First-principles data

A substitutional Al impurity at the Ge site in rhombohedral GeTe was studied in HSE06 (remark: this method missed its lab check), where its highest stable charge equals 1 e and its lowest stable charge equals -1 e.